Relaxed structures from a DFT study of Mn on Si's site at the 90° Shockley partial in Si (Fd-3m)

They can include metastable forms and reference structures, such as a clean host or a free molecule. Learned potentials proposed many of the starting structures, and made any amorphous part.

The defect in the dipole's cell (MnSi575, charge +1, net moment 3.1 μB), relaxed in r2SCAN:
576
Lattice="18.8602 -18.9094 0.0129 21.0645 18.9094 -0.0214 0 0 15.3992" pbc="T T T"
Si 19.644 -16.15 0.017
Si 21.835 -15.352 0.02
Si 21.741 -12.993 0.014
Si 17.306 -12.194 0.011
Si 23.927 -12.166 0.015
Si 17.269 -9.828 0.011
Si 23.9 -9.823 0.012
Si 19.494 -9.049 0.012
Si 19.523 -6.687 0.015
Si 26.124 -6.703 0.008
Si 8.262 -5.886 0.007
Si 15.073 -5.891 0.006
Si 21.751 -5.901 0.014
Si 28.338 -5.942 0.029
Si 28.375 -3.599 0.039
Si 34.776 -3.603 0.003
Si 15.17 -3.525 0.007
Si 21.857 -3.54 0.018
Si 3.679 -2.762 0.021
Si 17.443 -2.753 0.009
Si 24.094 -2.755 0.014
Si 17.743 -0.403 0.018
Si 1.081 0.395 0.032
Si 19.983 0.398 0.002
Si 20.27 2.749 0.011
Si 7.344 2.787 0.004
Si 13.75 2.894 0.021
Si 22.523 3.539 0.01
Si 29.363 3.468 -0.011
Si 15.959 3.608 0.011
Si 16.02 5.945 0.015
Si 22.627 5.899 0.006
Si 18.231 6.714 0.007
Si 24.874 6.668 0.007
Si 24.9 9.037 0.003
Si 11.645 9.063 -0.001
Si 18.249 9.062 0.011
Si 13.846 9.84 0.033
Si 20.459 9.85 0.002
Si 27.135 9.82 0.009
Si 20.42 12.208 0.001
Si 27.107 12.198 0
Si 16.007 12.965 0.002
Si 22.632 12.992 -0.003
Si 22.532 15.352 -0.005
Si 18.086 16.142 -0.002
Si 3.346 -0.402 0.082
Si 7.631 0.424 0.074
Si 13.814 12.178 0.072
Si 30.548 -2.756 0.178
Si 13.352 0.612 0.267
Si 30.983 -0.431 0.609
Si 11.138 0.614 1.258
Si 33.225 -0.548 1.689
Si 11.72 -3.425 1.808
Si 10.583 2.865 1.763
Si 16.326 -16.14 1.935
Si 18.53 -15.345 1.942
Si 18.426 -12.987 1.936
Si 25.028 -12.963 1.926
Si 13.934 -12.216 1.928
Si 20.634 -12.201 1.937
Si 13.911 -9.835 1.924
Si 20.597 -9.844 1.935
Si 27.188 -9.822 1.914
Si 22.806 -9.05 1.939
Si 29.407 -9.095 1.934
Si 9.437 -9.044 1.936
Si 16.147 -9.046 1.938
Si 29.395 -6.774 1.945
Si 16.173 -6.674 1.942
Si 22.83 -6.701 1.94
Si 9.438 -6.639 1.927
Si 18.418 -5.901 1.941
Si 25.044 -5.927 1.936
Si 11.689 -5.824 1.868
Si 25.122 -3.579 1.945
Si 4.833 -3.54 1.949
Si 18.52 -3.538 1.945
Si 20.77 -2.751 1.937
Si 33.694 -2.84 1.936
Si 14.058 -2.7 1.911
Si 21.052 -0.399 1.919
Si 23.325 0.383 1.871
Si 37.7 0.407 1.917
Si 23.637 2.732 1.921
Si 30.574 2.692 1.853
Si 4.079 2.757 1.935
Si 16.974 2.758 1.941
Si 19.201 3.546 1.937
Si 25.939 3.468 1.915
Si 32.833 3.483 1.893
Si 6.233 3.604 1.907
Si 12.717 3.729 1.925
Si 26.003 5.849 1.918
Si 19.304 5.904 1.933
Si 32.768 5.868 1.901
Si 12.739 6.036 1.936
Si 28.266 6.607 1.939
Si 14.953 6.744 1.939
Si 21.529 6.694 1.929
Si 8.347 6.765 1.867
Si 28.277 9.015 1.931
Si 21.56 9.056 1.928
Si 23.786 9.839 1.925
Si 17.152 9.856 1.933
Si 17.11 12.202 1.932
Si 23.757 12.206 1.924
Si 19.306 12.993 1.926
Si 25.982 13.002 1.924
Si 19.2 15.346 1.918
Si 21.391 16.143 1.917
Si 21.073 18.502 1.926
Si 31.574 -5.967 2.024
Si 27.342 -2.846 1.98
Si 7.058 -2.71 1.956
Si 27.723 -0.53 1.954
Si 14.533 -0.372 2.013
Si 4.479 0.409 2.002
Si 16.751 0.403 1.966
Si 14.952 9.074 1.951
Si 31.521 -3.629 2.1
Si 6.792 -0.344 2.108
Mn 29.895 0.475 2.536
Si 11.237 -0.344 3.465
Si 34.23 0.353 3.684
Si 9.475 3.68 3.699
Si 26.089 -9.079 3.847
Si 12.78 -9.033 3.843
Si 12.793 -6.632 3.824
Si 10.659 -2.65 3.755
Si 24.3 -0.416 3.826
Si 36.548 -0.408 3.784
Si 26.538 0.312 3.792
Si 1.099 0.401 3.847
Si 33.998 2.723 3.819
Si 13.691 2.782 3.831
Si 22.536 3.534 3.844
Si 36.222 3.541 3.833
Si 22.639 5.899 3.847
Si 9.454 6.005 3.769
Si 31.621 6.624 3.838
Si 24.888 6.671 3.838
Si 24.918 9.049 3.842
Si 27.158 9.847 3.845
Si 20.411 12.197 3.85
Si 27.15 12.243 3.843
Si 22.621 12.982 3.846
Si 22.514 15.34 3.841
Si 18.091 16.154 3.837
Si 19.649 -16.148 3.867
Si 21.837 -15.347 3.87
Si 15.073 -13.001 3.854
Si 21.736 -12.996 3.863
Si 17.296 -12.21 3.86
Si 23.929 -12.201 3.861
Si 10.55 -9.877 3.856
Si 23.889 -9.858 3.861
Si 17.266 -9.844 3.859
Si 19.49 -9.061 3.861
Si 26.088 -6.753 3.863
Si 19.52 -6.7 3.861
Si 28.305 -6.057 3.874
Si 15.055 -5.869 3.865
Si 21.742 -5.91 3.862
Si 8.324 -5.808 3.861
Si 28.315 -3.755 3.898
Si 21.842 -3.554 3.861
Si 34.789 -3.587 3.872
Si 15.127 -3.492 3.873
Si 8.311 -3.393 3.854
Si 3.654 -2.771 3.864
Si 24.065 -2.769 3.862
Si 17.421 -2.742 3.871
Si 3.332 -0.41 3.87
Si 17.726 -0.391 3.927
Si 13.434 0.425 3.905
Si 19.998 0.396 3.877
Si 27.013 2.642 3.862
Si 20.282 2.748 3.858
Si 7.3 2.889 3.858
Si 29.389 3.268 3.895
Si 15.907 3.556 3.86
Si 29.392 5.737 3.856
Si 15.997 5.91 3.863
Si 18.212 6.691 3.855
Si 11.647 6.772 3.857
Si 18.238 9.044 3.853
Si 11.639 9.092 3.866
Si 13.853 9.832 3.878
Si 20.448 9.838 3.852
Si 13.828 12.159 3.907
Si 16.008 12.975 3.861
Si 30.433 -2.856 4.071
Si 7.706 0.599 4.124
Si 29.78 -0.656 4.69
Si 9.91 0.604 5.127
Si 27.605 -0.655 5.619
Si 10.451 2.848 5.631
Si 11.71 -3.436 5.74
Si 33.391 -0.432 5.718
Si 37.688 0.396 5.704
Si 8.361 6.742 5.72
Si 21.095 18.509 5.742
Si 16.304 -16.152 5.783
Si 18.513 -15.358 5.791
Si 18.415 -12.999 5.789
Si 25.026 -12.95 5.799
Si 13.944 -12.206 5.778
Si 20.624 -12.213 5.79
Si 20.585 -9.858 5.789
Si 13.917 -9.83 5.767
Si 27.196 -9.835 5.768
Si 9.433 -9.055 5.78
Si 22.792 -9.072 5.785
Si 29.403 -9.074 5.804
Si 16.152 -9.048 5.781
Si 29.399 -6.754 5.818
Si 9.435 -6.651 5.781
Si 16.18 -6.68 5.78
Si 22.806 -6.727 5.79
Si 25.013 -5.966 5.788
Si 18.423 -5.906 5.785
Si 11.681 -5.834 5.762
Si 4.817 -3.557 5.779
Si 25.057 -3.635 5.797
Si 18.529 -3.546 5.785
Si 27.259 -2.939 5.8
Si 20.778 -2.753 5.787
Si 33.696 -2.791 5.791
Si 7.027 -2.713 5.77
Si 14.017 -2.695 5.821
Si 21.066 -0.403 5.795
Si 4.319 0.403 5.822
Si 23.306 0.395 5.774
Si 23.617 2.743 5.776
Si 4.083 2.768 5.783
Si 16.961 2.753 5.788
Si 19.196 3.539 5.778
Si 25.901 3.502 5.764
Si 32.86 3.507 5.775
Si 6.242 3.624 5.802
Si 12.665 3.583 5.758
Si 12.708 5.928 5.767
Si 19.301 5.901 5.779
Si 25.989 5.87 5.767
Si 32.788 5.879 5.765
Si 28.255 6.61 5.765
Si 14.918 6.702 5.786
Si 21.531 6.685 5.772
Si 14.935 9.045 5.8
Si 21.559 9.048 5.774
Si 28.273 9.014 5.761
Si 17.143 9.825 5.777
Si 23.786 9.826 5.768
Si 17.112 12.17 5.772
Si 23.752 12.194 5.767
Si 19.302 12.99 5.772
Si 25.975 12.986 5.765
Si 19.203 15.349 5.764
Si 21.397 16.144 5.765
Si 31.602 -6.004 5.856
Si 31.574 -3.685 5.914
Si 6.528 -0.378 5.884
Si 16.592 0.409 5.85
Si 30.648 2.647 5.878
Si 14.269 -0.334 5.951
Si 31.209 0.345 6.218
Si 9.815 -0.376 7.313
Si 10.408 -2.684 7.598
Si 26.724 0.323 7.595
Si 34.504 0.367 7.604
Si 9.47 3.671 7.591
Si 9.446 5.993 7.646
Si 19.645 -16.151 7.716
Si 21.835 -15.352 7.719
Si 15.074 -12.995 7.709
Si 21.741 -12.994 7.715
Si 17.295 -12.203 7.714
Si 23.927 -12.167 7.715
Si 10.551 -9.867 7.709
Si 17.262 -9.837 7.712
Si 23.9 -9.825 7.713
Si 12.786 -9.052 7.693
Si 19.487 -9.055 7.713
Si 26.108 -9.045 7.693
Si 12.814 -6.667 7.673
Si 19.516 -6.693 7.716
Si 26.126 -6.706 7.71
Si 8.261 -5.888 7.704
Si 15.069 -5.895 7.706
Si 21.742 -5.907 7.715
Si 28.34 -5.942 7.736
Si 28.381 -3.599 7.749
Si 34.802 -3.629 7.691
Si 8.184 -3.514 7.697
Si 15.168 -3.529 7.707
Si 21.842 -3.546 7.72
Si 3.678 -2.763 7.717
Si 17.44 -2.755 7.71
Si 24.073 -2.761 7.717
Si 17.742 -0.404 7.718
Si 24.421 -0.415 7.664
Si 36.717 -0.408 7.663
Si 1.082 0.394 7.727
Si 19.982 0.398 7.701
Si 20.27 2.749 7.707
Si 27.025 2.682 7.67
Si 34.019 2.705 7.702
Si 7.344 2.785 7.703
Si 13.752 2.894 7.72
Si 29.336 3.421 7.722
Si 22.524 3.538 7.701
Si 36.229 3.549 7.698
Si 15.96 3.61 7.711
Si 29.367 5.816 7.702
Si 16.019 5.948 7.713
Si 22.628 5.898 7.701
Si 31.612 6.641 7.687
Si 11.651 6.735 7.689
Si 18.231 6.714 7.705
Si 24.876 6.665 7.696
Si 24.9 9.034 7.696
Si 11.647 9.056 7.7
Si 18.248 9.063 7.707
Si 13.852 9.824 7.732
Si 20.459 9.848 7.699
Si 27.138 9.807 7.692
Si 20.419 12.206 7.697
Si 27.108 12.189 7.69
Si 16.019 12.945 7.695
Si 22.631 12.99 7.694
Si 22.531 15.351 7.692
Si 18.101 16.136 7.692
Si 3.347 -0.403 7.779
Si 7.63 0.423 7.774
Si 13.827 12.156 7.768
Si 30.593 -2.854 7.869
Si 13.356 0.612 7.966
Si 31.148 -0.618 8.398
Si 11.14 0.614 8.956
Si 33.349 -0.603 9.384
Si 11.721 -3.424 9.507
Si 10.584 2.864 9.463
Si 16.33 -16.143 9.634
Si 18.532 -15.345 9.64
Si 18.427 -12.988 9.635
Si 25.028 -12.965 9.626
Si 13.9 -12.252 9.63
Si 20.635 -12.2 9.637
Si 13.895 -9.86 9.625
Si 20.599 -9.842 9.635
Si 27.189 -9.825 9.614
Si 16.134 -9.061 9.638
Si 29.408 -9.101 9.634
Si 9.434 -9.04 9.633
Si 22.807 -9.046 9.638
Si 29.401 -6.783 9.645
Si 16.166 -6.685 9.642
Si 22.833 -6.694 9.639
Si 9.437 -6.636 9.625
Si 18.411 -5.907 9.641
Si 25.048 -5.915 9.634
Si 11.688 -5.822 9.567
Si 25.135 -3.563 9.639
Si 4.831 -3.542 9.645
Si 18.514 -3.542 9.647
Si 33.745 -2.896 9.638
Si 20.762 -2.753 9.64
Si 14.058 -2.699 9.611
Si 21.039 -0.399 9.627
Si 27.601 -0.438 9.611
Si 23.305 0.389 9.585
Si 37.712 0.405 9.611
Si 23.625 2.739 9.622
Si 4.08 2.756 9.634
Si 16.976 2.76 9.64
Si 32.737 3.387 9.615
Si 19.204 3.547 9.636
Si 25.919 3.487 9.616
Si 6.233 3.602 9.607
Si 12.719 3.728 9.625
Si 32.725 5.802 9.608
Si 19.304 5.905 9.632
Si 25.994 5.864 9.618
Si 12.741 6.034 9.637
Si 28.254 6.631 9.637
Si 14.954 6.743 9.642
Si 21.531 6.693 9.627
Si 8.347 6.762 9.567
Si 28.271 9.028 9.624
Si 21.56 9.056 9.627
Si 23.787 9.837 9.622
Si 17.155 9.851 9.635
Si 17.115 12.196 9.635
Si 23.756 12.204 9.622
Si 19.309 12.989 9.626
Si 25.981 12.999 9.617
Si 19.205 15.341 9.619
Si 21.395 16.14 9.617
Si 21.081 18.501 9.624
Si 31.593 -6.011 9.73
Si 27.352 -2.795 9.671
Si 7.056 -2.711 9.655
Si 14.536 -0.371 9.714
Si 4.475 0.407 9.702
Si 16.755 0.404 9.668
Si 30.387 2.644 9.706
Si 14.954 9.073 9.657
Si 31.57 -3.689 9.799
Si 6.789 -0.345 9.808
Si 29.796 0.342 10.019
Si 11.238 -0.343 11.164
Si 34.274 0.349 11.382
Si 9.475 3.679 11.399
Si 15.072 -13.004 11.549
Si 26.092 -9.074 11.545
Si 12.78 -9.026 11.541
Si 12.794 -6.627 11.522
Si 10.659 -2.648 11.454
Si 24.3 -0.405 11.538
Si 36.574 -0.411 11.487
Si 26.52 0.365 11.507
Si 34 2.714 11.51
Si 13.692 2.782 11.531
Si 36.222 3.539 11.525
Si 9.455 6.004 11.469
Si 31.613 6.643 11.538
Si 24.884 6.676 11.544
Si 24.915 9.054 11.544
Si 27.152 9.861 11.542
Si 27.147 12.252 11.54
Si 22.622 12.98 11.547
Si 22.514 15.339 11.543
Si 18.102 16.149 11.543
Si 19.653 -16.148 11.565
Si 21.84 -15.346 11.569
Si 21.738 -12.994 11.562
Si 17.295 -12.21 11.557
Si 23.931 -12.198 11.559
Si 10.552 -9.864 11.553
Si 23.892 -9.854 11.559
Si 17.266 -9.845 11.557
Si 19.491 -9.059 11.559
Si 19.522 -6.698 11.56
Si 26.093 -6.746 11.558
Si 28.308 -6.044 11.563
Si 15.055 -5.867 11.564
Si 21.745 -5.905 11.561
Si 8.323 -5.804 11.559
Si 28.327 -3.737 11.577
Si 34.807 -3.606 11.591
Si 15.128 -3.49 11.573
Si 21.847 -3.549 11.559
Si 8.31 -3.39 11.552
Si 3.654 -2.774 11.564
Si 24.073 -2.761 11.558
Si 17.421 -2.74 11.573
Si 3.329 -0.412 11.573
Si 17.729 -0.39 11.632
Si 1.095 0.399 11.552
Si 13.434 0.426 11.605
Si 20.002 0.397 11.588
Si 26.995 2.696 11.575
Si 20.282 2.75 11.561
Si 7.3 2.888 11.558
Si 29.327 3.439 11.642
Si 22.535 3.537 11.552
Si 15.909 3.557 11.561
Si 29.361 5.833 11.59
Si 15.998 5.91 11.565
Si 22.637 5.902 11.55
Si 18.214 6.692 11.557
Si 11.648 6.77 11.557
Si 18.239 9.045 11.558
Si 11.642 9.089 11.566
Si 13.855 9.828 11.59
Si 20.45 9.838 11.554
Si 13.833 12.155 11.628
Si 20.412 12.196 11.553
Si 16.017 12.962 11.571
Si 30.46 -2.868 11.73
Si 7.704 0.597 11.824
Si 29.898 -0.616 12.213
Si 9.909 0.603 12.826
Si 27.705 -0.62 13.253
Si 10.451 2.847 13.331
Si 11.71 -3.432 13.439
Si 33.421 -0.413 13.409
Si 37.68 0.396 13.42
Si 8.362 6.745 13.418
Si 16.313 -16.149 13.474
Si 18.521 -15.355 13.486
Si 18.42 -12.995 13.485
Si 25.027 -12.948 13.498
Si 13.952 -12.194 13.472
Si 20.628 -12.209 13.487
Si 20.59 -9.851 13.487
Si 13.922 -9.82 13.463
Si 27.197 -9.831 13.466
Si 22.798 -9.062 13.483
Si 29.404 -9.067 13.5
Si 9.433 -9.04 13.478
Si 16.157 -9.041 13.479
Si 16.184 -6.675 13.478
Si 22.816 -6.715 13.487
Si 29.398 -6.745 13.51
Si 9.436 -6.642 13.48
Si 18.428 -5.902 13.484
Si 25.026 -5.947 13.482
Si 11.683 -5.828 13.46
Si 4.818 -3.556 13.48
Si 25.085 -3.611 13.486
Si 18.535 -3.542 13.485
Si 27.293 -2.903 13.48
Si 33.687 -2.777 13.489
Si 7.028 -2.712 13.47
Si 14.018 -2.693 13.52
Si 20.786 -2.75 13.488
Si 21.084 -0.4 13.506
Si 4.318 0.402 13.523
Si 23.332 0.397 13.497
Si 23.619 2.749 13.488
Si 30.651 2.707 13.529
Si 4.083 2.768 13.483
Si 16.961 2.752 13.489
Si 19.196 3.54 13.481
Si 25.899 3.512 13.492
Si 32.874 3.53 13.459
Si 6.242 3.625 13.502
Si 12.664 3.582 13.458
Si 12.708 5.928 13.468
Si 19.302 5.901 13.481
Si 25.986 5.884 13.479
Si 32.797 5.9 13.456
Si 14.919 6.701 13.49
Si 21.531 6.687 13.476
Si 28.233 6.678 13.482
Si 14.936 9.044 13.509
Si 21.56 9.049 13.476
Si 28.262 9.059 13.472
Si 17.144 9.826 13.485
Si 23.787 9.828 13.472
Si 17.113 12.171 13.487
Si 23.753 12.195 13.469
Si 19.302 12.991 13.477
Si 25.975 12.987 13.468
Si 19.203 15.35 13.474
Si 21.397 16.145 13.471
Si 21.09 18.508 13.452
Si 31.592 -5.969 13.562
Si 31.55 -3.636 13.63
Si 6.527 -0.378 13.585
Si 16.59 0.41 13.552
Si 14.268 -0.332 13.651
Si 31.241 0.403 13.804
Si 9.815 -0.376 15.012
Si 10.409 -2.683 15.298
Si 26.857 0.299 15.311
Si 34.467 0.388 15.331
Si 9.47 3.672 15.29
Si 9.446 5.995 15.346
Si 15.086 -12.98 15.402
Si 10.557 -9.85 15.404
Si 12.794 -9.041 15.39
Si 26.108 -9.043 15.39
Si 12.818 -6.659 15.371
Si 8.185 -3.513 15.398
Si 24.496 -0.416 15.37
Si 36.687 -0.404 15.379
Si 27.065 2.673 15.376
Si 34.048 2.74 15.379
Si 36.254 3.565 15.385
Si 29.377 5.855 15.383
Si 11.65 6.74 15.388
Si 31.626 6.664 15.379
